DFT results

r2SCAN + harmonic transition-state theory gives O_i diffusion in tetragonal TiAl [P4/mmm] (fastest diffusion direction, nearly isotropic, p(H2O) = p(H2) = 1 bar, assuming a dilute solution and no compound formation) (remark: not checked against measurements; run without spin, though r2SCAN would give the crystal moments; a lower path may have been missed; reaching this path from the most stable site may cost more; beyond the dilute limit, so only a formal value) a log₁₀ of the permeability Φ (atoms m⁻¹ s⁻¹) at 100 °C of 21.1, a log₁₀ of the permeability Φ (atoms m⁻¹ s⁻¹) at 400 °C of 21.0 and a log₁₀ of the permeability Φ (atoms m⁻¹ s⁻¹) at 800 °C of 21.1.

optB88-vdW//r2SCAN+rVV10 predicts that the reaction Hf(NMe2)4 → Hf(NMe2)3* + NMe2* (Hf(NMe2)4 = tetrakis(dimethylamido)hafnium) at a full inhibitor layer of acetic acid (bound by AcOH → C2H3O2* + ½ H2; 6.8 per nm²), less one molecule per cell, on bare Co(0001) (1.47 nm² cell) (remark: not checked against measurements; the top may be a constrained point on the way into the layer) has an E_TS − E(separated reactants) of -0.46 eV.

LDA on r2SCAN geometries predicts that slip by 1/3[1-100] on the (0001) plane in hexagonal GaN [P63mc] (glide set, ε_∥ = +2% (biaxial, in the slip plane, tension positive)) (remark: not checked against measurements) has a γ_usf with in-plane atomic positions held fixed and relaxation along the plane normal of 1752 mJ/m² and a generalised stacking fault energy at complete slip, with relaxation restricted to the normal direction of 47.1 mJ/m².

r²SCAN gives a Zn atom (neighbours O at 2.00, 2.02 and 2.03 Å; H at 1.64 Å; nearest metal Zn at 3.08 Å; 1.64 Å from the defect) at interstitial H (charge -1; as H on metal; nearest metals Zn at 1.6 Å, Zn at 1.8 Å, In at 2.9 Å, Zn at 3.0 Å and In at 3.3 Å) in a-InGaZnO (In:Ga:Zn = 1:1:4) (remark: not checked against measurements; a learned potential made the glass; usually not the lowest form at this charge; without the cell's charged background, about 0.2 eV higher per unit of positive charge; with the core hole its sign may differ) an initial-state Zn 1s core-level binding energy shift relative to the Zn average in the defect-free film of 0.58 eV and a Zn 1s BE shift (initial state only, same atom, defective minus pristine) of 0.14 eV.

DD-r2SCAN + one-dimensional multiphonon theory with HSE06 coupling predicts that a Rh atom occupying an Al lattice site in α-Al2O3 (overall spin moment 1 μB when the defect charge is -1, 2 μB when it is -2) (remark: such values missed their lab check badly, and real capture can be far faster) has an electron-capture cross section of the -1 charge state at room temperature, direct multiphonon process of 2.1e-19 cm².

optB88-vdW//rev-vdW-DF2 gives a (111) slab of orthorhombic NiSi [Pnma] (outer planes as cut: Si/Si/Ni/Si at depths of 0.0/0.1/0.2/0.4 Å, axes: 5.2 × 3.4 × 5.6 Å) (remark: not checked against measurements) a surface formation energy (at mid-range chemical potentials) of 1.96 J/m².

r2SCAN+rVV10 gives MoCl5 adsorbed on a full inhibitor layer of aniline (bound by aniline → C6H6N* + ½ H2; 3.4 per nm²) on bare WC(0001), ending in W (0.88 nm² cell) (remark: the adsorbed precursor is ionized, so this holds only at about one per cell) a minimum Cl(molecule)–H(inhibitor) distance of 2.54 Å, a Δz of the precursor's Mo from the undisturbed layer's top heavy atom, positive above it of 1.5 Å and a net Bader charge of the adsorbed molecule of -0.86 e.

transition-state theory on optB88-vdW//r2SCAN+rVV10 gives H2 adsorbed on a full inhibitor layer of hexafluoroacetylacetone (enol) (bound by Hhfac → C5HO2F6* + ½ H2; 2.0 per nm²) on clean (110) surface of tungsten (lateral cell area: 1.48 nm²) (remark: r2SCAN+rVV10 missed its lab check on layers' densities and losses; the adsorbed molecule has a nearly broken bond) an Arrhenius desorption activation energy of the intact molecule at 250 °C of 0.38 eV, a log10 of the molecular desorption rate constant in s⁻¹ at 150 °C of 10.6, a log10 of the molecular desorption rate constant in s⁻¹ at 250 °C of 11.5, a log10 of the molecular desorption rate constant in s⁻¹ at 350 °C of 12.1 and a log10 of the molecular desorption rate constant in s⁻¹ at 450 °C of 12.5.

r2SCAN+rVV10 predicts that the etch step (*Ge)2(*GeH)GeH + HF(g) + NH3(g) → (*Ge)2(*GeH)GeF + H2(g) + NH3(g) (HF replacing H, with NH3 as the proton's relay) on H/Ge(100)-(2×1) with H-Ge-Ge-H dimers (periodic slab with a lateral area of 1.28 nm²) (remark: its k-points omit Γ, so the gap may be too wide) has a vacuum-aligned HOMO level of the starting slab of -4.92 eV, a lowest unoccupied level of the slab relative to the vacuum level before reaction of -3.54 eV and a vacuum-referenced energy of the slab's highest occupied state after reaction and desorption of any volatile product of -5.22 eV.

DFT-LDA predicts that Y-substituted Al0.83Sc0.17N in the zinc blende structure, with an Y cation site fraction of 4.17% (σ = 0, single SQS configuration, Al38Sc8Y2N48) (remark: not checked against measurements) has a cell parameter a of 4.454 Å.

ωB97M-V//ωB97X-D3(BJ) predicts that the gas-phase dissociation n-C3F7⁻ → C3F6 + F⁻ (parent molecule: heptafluoropropyl radical) (remark: not checked against measurements) has a ΔE_diss(0 K) of 1.21 eV.

PBE0-D3(BJ)//ωB97X-D3(BJ) gives CF3CFCH⁻ formation from gas-phase CF3CF=CHF by electron attachment with loss of a neutral fluorine atom (parent molecule: (Z)-1,2,3,3,3-pentafluoropropene) (remark: not checked against measurements) a thermochemical threshold at 0 K of 3.04 eV.

r²SCAN predicts that an ordered alloy with As on 1 of 32 Si sites in Si [Fd-3m] (neutral Si31As cell of symmetry I-43m, in shear on (111) along [11-2], other stresses relaxed) has a τ_true at shear strain γ = 1.4% of 0.60 GPa, a τ_true at shear strain γ = 3.5% of 1.49 GPa, a τ_true at shear strain γ = 7% of 2.68 GPa, a τ_true at shear strain γ = 10.5% of 4.01 GPa, a τ_true at shear strain γ = 14% of 5.41 GPa and a τ_true at shear strain γ = 17.5% of 6.64 GPa.

ωB97X-D3(BJ) gives gaseous GeCl(OH)3 (name: chlorotrihydroxygermane) a Hirshfeld charge on Ge of 0.59 e, a Hirshfeld charge on Cl of -0.17 e and a net Hirshfeld charge per coordinated OH group of -0.14 e.

ωB97M-V//ωB97X-D3(BJ) gives the gas-phase ion-pair formation e⁻ + VOBr3 → VBr3⁺ + O⁻ + e⁻ (remark: not checked against measurements; unsure, as CCSD(T) disagrees) a thermochemical threshold at 0 K of 12.82 eV.

r²SCAN predicts that Ru segregant at the Ti-terminated Mo(110)/TiN(111) coincidence interface (most favorable segregation site, 1 solute per 0.98 nm², supercell with 14:13 surface cells, rotation angle 0.8°, in-plane strains in TiN of 0.2% and -2.7%) (remark: an idealized interface, with no sites tried inside the TiN) has a minimum Ru-Ti distance from the solute of 2.68 Å, a minimum Ru-Mo distance from the solute of 2.68 Å, a minimum Ru-N distance from the solute of 3.58 Å, a Bader charge of the Ru solute of -1.17 e, a Hirshfeld magnetic moment of the Ru solute of 0.00 Bohr magnetons and an atomic volume of the Ru solute (Voronoi) of 16.1 Å³.

GGA-PBEsol gives tetragonal Pd5InSe [P4/mmm] (cell and coordinates from the r²SCAN meta-GGA) a ⟨v_F⟩ of 4.57 ×10⁵ m/s.

r2SCAN+rVV10 predicts that an antiparallel MoSe2-on-WSe2 heterobilayer with AbA CbC stacking (letters run bottom to top, capital letters denote anions, lattice-matched by strain, E_ext = D/ε_0 out of plane, positive upward, no ionic relaxation in the field) (remark: not checked against measurements) has an energy relative to AbA BaB stacking at 2 V/nm of 21.42 meV per unit cell.

PBEsol (partly with r2SCAN force constants) + T-matrix and Boltzmann transport predicts that a Cl atom occupying a C lattice site in 3C-SiC [F-43m] (defects of charge +1, ignoring scattering from mobile carriers) (remark: the same calculation in r2SCAN missed its lab check on dopants that give free carriers; the defect's scattering is probably a little low; may not be converged in the phonon mesh; from a small supercell, whose images affect the defect strongly) has a κ_ph (T = 300 K, n_def = 1 × 10¹⁷ cm⁻³) of 481 W/mK, a lattice thermal conductivity κ_L (300 K, 1e18 defects/cm³) of 465 W/mK, a phonon contribution to the thermal conductivity at room temperature with 1 × 10¹⁹ defects per cm³ of 381 W/mK, a lattice thermal conductivity at room temperature for a defect concentration of 1 × 10²⁰ cm⁻³ of 220 W/mK and a lattice thermal conductivity κ_L (300 K, 1e21 defects/cm³) of 102 W/mK.

HSE predicts that Ta at an interstitial site in beta-Si3N4 (charge +3, spin 1, about S6 symmetry, nucleus: N with 3 Si at 1.72 to 1.75 Å, 3.25 Å from the atom with the most spin, mean of 6 alike) has an isotropic hyperfine parameter A_iso of ¹⁴N of 0.88 MHz, a dipolar hyperfine coupling T of ¹⁴N (A∥ = A_iso + 2T) of 0.44 MHz, a ¹⁴N quadrupole coupling constant e²qQ/h of -2.07 MHz, a η_Q of 0.15, a spin-up minus spin-down electron count in the atom's Voronoi cell of 0.017 electrons and a PAW-sphere s spin population of the atom of 0.001 electrons.

ωB97M-V/SMD//B3LYP-D4 predicts that the aqueous cleavage of the Si-O bond of Si(OH)3-OSiH3 (a cluster model of SiO2) by water (helped by H3PO4) (3 further explicit waters, etchant at 1 mol/L, an alternative to the lowest path found, associative path) (remark: this method missed its lab check) has a largest free energy barrier at 25 °C measured from the reactants or any preceding minimum of 84.5 kJ/mol.

scalar-relativistic ωB97M-V predicts that an isolated neutral Si–Lu atom pair (lowest electronic state found, relative to the separated-atom limit) (remark: not checked against measurements) has an interatomic potential at 0.25 Å of 9385.8 eV, an interatomic potential at 0.3 Å of 5939.8 eV, an interatomic potential at 0.35 Å of 3953.0 eV, an interatomic potential at 0.4 Å of 2743.8 eV, an interatomic potential at 0.45 Å of 1958.3 eV and an interatomic potential at 0.5 Å of 1418.1 eV.

ωB97X-D3(BJ) predicts that an intermediate of the gas-phase ligand exchange Ru(EtCp)(dmpd) + AlH3 → RuH(dmpd) + AlH2(EtCp) (singlet, with both the old and the new bonds; dmpd: 2,4-dimethylpentadienyl) has an interatomic distance R(Ru-C) for the bond cleaved during the reaction of 2.46 Å, a Mayer bond order of the Ru–C bond broken in the reaction of 0.64, an interatomic distance R(Al-H) for the bond cleaved during the reaction of 1.80 Å, a Mayer bond order of the Al–H bond broken in the reaction of 0.46, a Ru-H internuclear distance for the bond formed in going from reactants to products of 1.68 Å and a Ru–H Mayer BO (bond made in the reaction) of 0.47.

r2SCAN+rVV10 gives H2S-adsorbed hydroxylated wurtzite ZnO(0001) slab with 5.6 bridging OH/nm² (molecular adsorption, coverage 0.92 nm⁻²) (remark: the slab has an unscreened polarization field; at best metastable, as a reacted form is lower in r2SCAN+rVV10; a bond of the surface opens) a minimum S-Zn distance between adsorbate S and surface Zn of 2.49 Å and a largest change in sulfur-hydrogen bond length on adsorption of 0.012 Å.